Computed values

| Compound | Symmetry | Case | Theory | Remark | Result |
|---|---|---|---|---|---|
| rutile titania | P42/mnm, tetragonal | Ti-site vacancy, net spin 1 μB at charge -1 and 0 μB at charge -2, in a metastable form at charge -2 | HSE06 | one charge is never the lowest (negative U); depends on the cell's size; the host also self-traps holes; such barriers missed their lab check, and real ones can be far lower | hole capture barrier from Marcus theory (initial charge state -2) 0.00 eV |
| substitutional zinc (Zn_Al) near the interface in an amorphous Al2O3-on-In3GaZn2O8 stack, both layers amorphous | - | 1.2 Å into the amorphous Al2O3 from interface 2, at a site bonded to 4 O | HSE06 | one site in one model; involves a charge at which the stack's own anions bond to each other; this method missed its lab check; includes rebonding | 1D configuration coordinate offset ΔQ, charge states +1/-1 12.4 amu^½ Å |
| bixbyite-phase Y2O3 (111) surface after fluorination (3.1 × 10¹⁴ bridging F atoms/cm²) | - | surface Y atom (bonded to 5 O, and to Cl of the adsorbate; 1.5 Å below the adsorbate-free surface's top heavy atom) beside reacted SiMe3Cl (split into C3H9Si (on O) and Cl (on Y)), coverage 0.52 per nm² | r2SCAN on r2SCAN+rVV10 geometries | other products may be lower | atoms-in-molecules (AIM) charge on Y in the ground state 2.19 e; Bader charge of Y with the core hole (hole charge included) 2.49 e |
| 4H-carborundum | - | complex of Cl replacing C and vanadium replacing Si, 4H polytype, charge -1, spin 3/2, on the hexagonal site of C and the hexagonal site of Si, about Cs symmetry | DD-PBE0 on HSE06 geometries | - | sum of C atomic spin populations 0.21 electrons; sum of Cl atomic spin populations 0.10 electrons; sum of Si atomic spin populations 0.40 electrons; sum of V atomic spin populations 2.29 electrons |
| gaseous TiCl4(PH3)⁻ | - | doublet, in loosely held pieces, anion of: tetrachloro(phosphine)titanium | ωB97X-D3(BJ) | - | Hirshfeld charge on Ti 0.26 e; Hirshfeld charge on each Cl atom -0.31 e; integrated spin density on the Ti atom (Hirshfeld partitioning) 0.89; integrated spin density on each Cl atom (Hirshfeld partitioning) 0.03 |
| β-Si3N4(0001) with NH2 and NH coverages of 6.0 and 6.0 nm⁻² | - | etch step (*N)SiF3 + Cl2(g) → *NCl + SiClF3(g) (Cl2 breaking the last Si-N back bond; once the site has reacted with 2 HF; the site also has a dative bond), 1.50 nm² cell | HSE06-D3(BJ)//r2SCAN+rVV10 | r2SCAN+rVV10 missed its lab check on barriers; a higher saddle may lie on the way; a lower path may exist; other bonds change too; the by-product is still bonded; the reference surface relaxed to a lower form | reverse barrier from the adsorbed products 1.59 eV |
| otherwise clean (10-10)-oriented GaN surface | - | reaction CH3* + H* → CH4(g) (recombinative desorption) at two top atoms that face each other across a trough (Ga-CH3 and N-H), 1.32 nm² cell | ωB97M-V//r2SCAN+rVV10 | not checked against measurements | ΔE to the non-interacting products (reaction energy) 1.18 eV; energy change of reaction up to the adsorbed products 0.90 eV; product desorption energy 0.28 eV |
| Si-N bond cleavage in Si(NH2)(OH)2-N(SiH3)2 (silicon nitride cluster model) by HO2⁻ in water, O-O bond of HO2⁻ retained | - | 3 further explicit waters, etchant at 1 mol/L, associative path | r2SCAN-D4/SMD//B3LYP-D4 | this method missed its lab check | relative Gibbs energy of intermediate 3 (adduct, 25 °C, separated reactants = 0) -5.8 kJ mol⁻¹; relative Gibbs energy of intermediate 4 (adduct, 25 °C, separated reactants taken as zero) 31.0 kJ mol⁻¹; Gibbs energy change from the separated reactants to the fifth transition state (Si–N bond rupture) at 25 °C 32.2 kJ mol⁻¹; G(product complex) − G(separated reactants) at 25 °C -44.1 kJ mol⁻¹ |
| corundum (aluminium oxide) | - | complex of Zr replacing Al and Zr replacing Al, in its lowest form at each charge | r2SCAN | the spin is unsure; not checked against measurements | defect relaxation volume for q = 0 23.4 Å³; formation energy sensitivity to equibiaxial tensile strain in the (001) plane for the defect with charge 0, ∂E_form/∂ε -729 meV/%; strain derivative of the defect formation energy under uniaxial tension along [100], charge state 0 -257 meV/% |
| gaseous LaH(OEt)2 | - | name: diethoxohydridolanthanum | G0W0@ωB97X-D3(BJ)//ωB97X-D3(BJ) | not checked against measurements | negative of the energy of occupied level 13 relative to vacuum, counted from the highest, degenerate levels grouped 25.3 eV; negative of the energy of occupied level 14 relative to vacuum, counted from the highest, degenerate levels grouped 29.7 eV |
| amorphous In-Ga-Zn oxide (In:Ga:Zn = 10:1:1) | - | In atom (bonded to 6 O; 2.95 Å from the defect) at interstitial H (charge +1; as a hydroxyl; nearest metals In at 2.8 Å, In at 2.9 Å, In at 2.9 Å, In at 3.0 Å and In at 3.0 Å) | HSE06 on r2SCAN geometries | such values missed their lab check, which had only other elements; a learned potential made the glass; includes a lasting rearrangement of the glass | indium-115 quadrupolar coupling C_Q 123 MHz |
| hydroxylated (-111) facet of m-HfO2 bearing 2.3 terminal and 2.3 bridging OH groups plus 2.3 adsorbed H2O per nm² | - | surface Hf atom (bonded to 6 O and H; 2.0 Å below the adsorbate-free surface's top heavy atom) beside the adsorbed product of the step O-H* + SiH3(NiPr2) → O-SiH3* + HNiPr2, coverage 0.76 per nm² | r2SCAN ΔSCF on r2SCAN+rVV10 geometries | its lab check passed, but had no case like this; its calibration, in a metal, may not carry over; the product may have lower forms; less sure for a transition metal in a compound | Hf 4f7/2 binding energy (referenced to the vacuum level of the adsorbate-free surface, calibrated to one measured line) 21.11 eV |
| gaseous RhMe(CO)3 | - | name: tricarbonyl(methyl)rhodium | binary-encounter-Bethe (BEB) theory on G0W0 levels//ωB97X-D3(BJ) | not checked against measurements | maximum total electron ionization cross section σ_max 18.7 Å²; electron ionization (EI) cross-section peak energy 84 eV |
| reaction Ru(EtCp)2* → Ru(cyclo[C(CHCH3)CHCHCHCH])(EtCp)* + H* on Al-terminated RuAl(100) precovered with 6.2 CH3 per nm² | - | 1.61 nm² cell | optB88-vdW//rev-vdW-DF2 | the same calculation in rev-vdW-DF2 missed its lab check on clean surfaces' barriers | forward activation barrier from the adsorbed reactant 1.66 eV; Ea,app (from the gas-phase reactant) 0.65 eV |
| perovskite SrTiO3/SrHfO3 (001) superlattice | - | 3 and 1 cation planes in turn, stress-free, space group Pc | HSE06 on r2SCAN+rVV10 geometries | not checked against measurements; its symmetry isn't settled | theoretical E_gap 3.74 eV |
| arsenic vacancy near the interface between Al2O3 and Ga-terminated GaAs(001) | - | 4.7 Å into the GaAs from interface 1, the upper cation-terminated (001) face of GaAs against Al2O3, at a site bonded to 4 Ga | TASK | one site in one model; the defect moves or rebonds away from this site; the same calculation in HSE06 missed its lab check | (-1/-3) charge transition level above the VBM of GaAs 0.77 eV |
| diamond cubic elemental silicon | Fd-3m, cubic | complex of Au at a substitutional site and Na in an interstitial position, charge -1, spin 1/2, about C1 symmetry | HSE06 | - | sum of Au atomic spin populations 0.19 electrons; sum of Na atomic spin populations 0.01 electrons; sum of Si atomic spin populations 0.80 electrons |
| layered hexagonal (held flat) GaN with Zn on 16.7% of the cation sites and Zr on 16.7% of the cation sites | - | clamped to the wurtzite phase's (0001) plane at -2% biaxial strain, one quasi-random Ga32Zn8Zr8N48 cell | r2SCAN | not checked against measurements | film energy relative to the wurtzite-type film 449.2 meV per formula unit |
| glassy Ga2O3 | - | O atom (bonded to 3 Ga; 3.06 Å from the defect) at an O vacancy (charge 0; the missing O was bonded to 3 Ga; nearest metals Ga at 1.5 Å, Ga at 1.6 Å, Ga at 2.1 Å, Ga at 3.2 Å and Ga at 3.4 Å) | LAK on r2SCAN geometries | such values missed their lab check; a learned potential made the glass | ¹⁷O C_Q 5.54 MHz |
| reaction of H3PO4 with ZrF3–OZr(OH)3 (model compound for ZrO2) that cleaves the Zr–O linkage in aqueous solution | - | 3 further explicit waters, etchant at 1 mol/L, a path on which the metal first binds the new group | ωB97M-V/C-PCM//B3LYP-D4 | this method missed its lab check; the change with temperature is unreliable; the metal has fewer neighbors than in many solids, so may react far more easily than its film; the metal may hold too few waters; ωB97M-V's barriers on metals are below measured ones; forms with a further bridge, which can be much lower, were left out | log10 of the pseudo-first-order Eyring rate constant per bond in s⁻¹ at 80 °C and 1 mol/L etchant 4.5; log10 of the pseudo-first-order Eyring rate constant per bond in s⁻¹ at 160 °C and 1 mol/L etchant 6.0 |
| the reaction SiHCl3* → SiHCl2* + Cl* on Si-terminated NiSi2(111) precovered with 5.2 CH2CHCH2 per nm² | - | 1.15 nm² cell | harmonic transition-state theory on rev-vdW-DF2 | this method missed its lab check on clean surfaces' barriers; the surface itself rearranges; the layer has a lower arrangement that the search missed; the search may have missed a lower arrangement of the layer; the barrier may be too low, as DFT didn't follow the whole path | log10(kf/s⁻¹) at 200 °C -9.6; log10(kf/s⁻¹) at 300 °C -5.8; log10(kf/s⁻¹) at 400 °C -3.0; log10 kb (s⁻¹ per site, unit coverages) at 300 °C -3.3 |
| hydroxylated monoclinic ZrO2(001) slab carrying 7.5 bridging OH groups per square nanometer | - | band of the bend of OH bonded to two Zr (mixed with the symmetric Zr-O stretch of OH bonded to two Zr; antisymmetric Zr-O stretch of OH bonded to two Zr; the 4th highest in wavenumber of 4 such; one mode per cell) at the reacting site before the step O-H* + SiMe3(NMe2) → O-SiMe3* + HNMe2, 1.1 nm² cell | r2SCAN+rVV10 | less sure, as it couples to atoms that were held | relative weight of the specified vibration in the band 58 % |
| Ni on Mo's site beside an adatom of H in free-standing monolayer 2H-MoS2 | - | - | rev-vdW-DF2 | not checked against measurements | Eb (neutral pair from neutral constituents, positive means attraction) 2.18 eV |
| a-InGaO (In:Ga = 1:5) | - | O atom (bonded to 1 In and 2 Ga at 1.81 to 2.13 Å), defect-free, quenched sample 4 | LAK on r2SCAN geometries | such values missed their lab check; a learned potential made the glass | ¹⁷O C_Q 4.42 MHz |